SrCaZrTiO₆ (#85) by AM05 (remark: doubtful: it includes the strain energy of another functional's geometry) -> ΔE relative to the I-4 configuration 2.795 meV/atom
In₂GaAlN₄ (#40) by SevenNet-0 (machine-learned potential) -> ΔE relative to the I-4 configuration 24.19 meV/atom
In₄PAsSb₂ (#39) by DFT (LDA) -> ΔE relative to the I-4 configuration 1.205 meV/atom
Ag₂CdGeSe₄ (#39) by PBE+D3(BJ) -> ΔE relative to the I-4 configuration 5.167 meV/atom